Computed values

According to DFT (PBEsol), rock-salt LaP [Fm-3m] has a density of states within about 0.4 eV of the Fermi level of 0.158 states/eV per atom, a shear modulus (Hill average) of 46.27 GPa, a Young's modulus (Hill average) of 115.9 GPa, an elastic constant C11 of 181.1 GPa, an elastic constant C12 of 26.71 GPa and an elastic constant C44 of 32.41 GPa.

At the revPBE level, tetragonal MoTa [P4/nmm] (4/4 superlattice) shows a density of states within about 0.4 eV of the Fermi level of 0.690 states/eV per atom.

According to DFT (PBEsol), ZrV3 [Fm-3m] has a density of states within about 0.4 eV of the Fermi level of 1.716 states/eV per atom, a shear modulus (Hill average) of 25.72 GPa, a Young's modulus (Hill average) of 73.14 GPa, a highest zone-centre vibration of the computed cell of 236.3 cm⁻¹, an energy of mixing from V and Zr in the Im-3m structure of 178.3 meV/atom and a Poisson's ratio (Hill average) of 0.422.

At the DFT (PBE) level, tetragonal H₄LuTi [P4/mmm] shows a density of states within about 0.4 eV of the Fermi level of 0.312 states/eV per atom and an energy of mixing from LuH2 and TiH2 in the Fm-3m structure of 37.18 meV/atom.

At the r2SCAN meta-GGA level, tetragonal ordered Zr₀.₅Ti₀.₅N [P4/mmm] shows a density of states within about 0.4 eV of the Fermi level of 0.413 states/eV per atom.

According to PW91, fcc silver has a density of states within about 0.4 eV of the Fermi level of 0.276 states/eV per atom.

At the WC level, tetragonal C₂NbTi [P4/nmm] (2/2 superlattice) shows a density of states within about 0.4 eV of the Fermi level of 0.298 states/eV per atom.

According to DFT (PBEsol), Ti [Fm-3m] has a density of states within about 0.4 eV of the Fermi level of 1.609 states/eV per atom and a highest zone-centre vibration of the computed cell of 235.4 cm⁻¹.